First-principles data

At the r2SCAN with spin–orbit coupling level, V3AsTe3 (P63/m) shows an orbital moments (spins along c, V) of 0.007 μB, an orbital moments (spins along c, As) of 0.002 μB and an orbital moments (spins along a, As) of -0.001 μB.

According to r2SCAN with spin–orbit coupling, Co3Ir2 (R-3m) has an orbital moments (spins along c, Ir) of 0.032 μB and an orbital moments (spins along a, Ir) of 0.099 μB.

At the r2SCAN with spin–orbit coupling level, NbNiZn$_{2}$ (I4/mmm) shows an orbital moments (spins along c, Nb) of -0.001 μB and an orbital moments (spins along a, Nb) of 0.002 μB.

According to r2SCAN with spin–orbit coupling, CoRh$_{6}$Ir (P4/mmm) has an orbital moments (spins along a, Co) of 0.061 μB.

According to r2SCAN with spin–orbit coupling, BaFeN$_{3}$ (Cmcm) has an orbital moments (spins along b, Fe) of 0.023 μB and an orbital moments (spins along a, Fe) of 0.017 μB.

According to r2SCAN with spin–orbit coupling, FeRhIr$_{4}$ (Pmmm) has an orbital moments (spins along b, Fe) of 0.093 μB and an orbital moments (spins along c, Rh) of -0.015 μB.

According to r2SCAN with spin–orbit coupling, VMnCo$_{2}$ (P4/mmm) has an orbital moments (spins along c, Mn) of 0.016 μB and an orbital moments (spins along a, Mn) of 0.018 μB.

According to r2SCAN with spin–orbit coupling, Fr2MnH5 (I4mm) has an orbital moments (spins along c, Mn) of -0.008 μB and an orbital moments (spins along [1 −1 0], Mn) of -0.003 μB.

According to r2SCAN with spin–orbit coupling, MnHfN$_{2}$ (I4$_{1}$/amd) has an orbital moments (spins along c, Mn) of 0.002 μB, an orbital moments (spins along c, Hf) of -0.010 μB, an orbital moments (spins along c, N) of 0.002 μB, an orbital moments (spins along a, Mn) of 0.004 μB, an orbital moments (spins along a, Hf) of -0.004 μB and an orbital moments (spins along a, N) of 0.000 μB.

According to r2SCAN with spin–orbit coupling, AgPdV$_{2}$S$_{4}$ (P-3m1) has an orbital moments (spins along [0.50 1 0.11], V) of -0.004 μB.

According to r2SCAN with spin–orbit coupling, Ti$_{4}$Mn$_{3}$Au (P4/mmm) has an orbital moments (spins along c, Au) of -0.001 μB.

According to r2SCAN with spin–orbit coupling, ScTi$_{3}$Co$_{4}$ (P4/mmm) has an orbital moments (spins along c, Sc) of -0.008 μB and an orbital moments (spins along a, Sc) of -0.008 μB.

At the r2SCAN with spin–orbit coupling level, MgTaCoIr (F-43m) shows an orbital moments (spins along c, Co) of 0.057 μB, an orbital moments (spins along c, Ir) of 0.027 μB and an orbital moments (spins along a, Ir) of 0.012 μB.

According to r2SCAN with spin–orbit coupling, AgCrP2Se6 (C2) has an orbital moments (spins along [0.31 0 1], Cr) of -0.008 μB and an orbital moments (spins along b, Cr) of 0.005 μB.

At the r2SCAN with spin–orbit coupling level, Cr$_{2}$SeS$_{2}$ (Immm) shows an orbital moments (spins along b, Cr) of -0.006 μB and an orbital moments (spins along a, Cr) of -0.013 μB.

At the r2SCAN with spin–orbit coupling level, Ba3Fe2HfO8 (P-3m1) shows an orbital moments (spins along c, Fe) of 0.012 μB and an orbital moments (spins along a, Fe) of 0.014 μB.

At the r2SCAN with spin–orbit coupling level, MnRhSi (Pnma) shows an orbital moments (spins along a, Mn) of 0.021 μB, an orbital moments (spins along a, Si) of 0.001 μB, an orbital moments (spins along c, Mn) of 0.020 μB, an orbital moments (spins along c, Rh) of 0.015 μB and an orbital moments (spins along c, Si) of -0.002 μB.

At the r2SCAN with spin–orbit coupling level, TaFeRuPt (Pmmm) shows an orbital moments (spins along a, Ru) of 0.016 μB and an orbital moments (spins along a, Pt) of 0.006 μB.

According to r2SCAN with spin–orbit coupling, VSeI (I-4m2) has an orbital moments (spins along c, V) of 0.003 μB, an orbital moments (spins along c, Se) of 0.008 μB, an orbital moments (spins along c, I) of 0.010 μB and an orbital moments (spins along a, Se) of 0.009 μB.

According to r2SCAN with spin–orbit coupling, KMn(PO$_{4}$)$_{2}$ (P-1) has an orbital moments (spins along [0.47 0.51 1], Mn) of -0.016 μB and an orbital moments (spins along [1 0.63 −0.56], Mn) of -0.017 μB.

According to r2SCAN with spin–orbit coupling, TaMn$_{3}$Rh$_{4}$ (P4/mmm) has an orbital moments (spins along c, Rh) of 0.028 μB and an orbital moments (spins along a, Rh) of 0.030 μB.

According to r2SCAN with spin–orbit coupling, Ti2NbFe9 (R-3m) has an orbital moments (spins along c, Ti) of -0.018 μB, an orbital moments (spins along a, Ti) of -0.021 μB and an orbital moments (spins along a, Nb) of -0.007 μB.

At the r2SCAN with spin–orbit coupling level, Y$_{2}$MgCo$_{2}$ (C2/c) shows an orbital moments (spins along [0.49 0 1], Y) of -0.015 μB and an orbital moments (spins along [0.49 0 1], Co) of 0.068 μB.

At the r2SCAN with spin–orbit coupling level, CoCuSb (P4/nmm) shows an orbital moments (spins along c, Sb) of 0.001 μB and an orbital moments (spins along a, Sb) of 0.004 μB.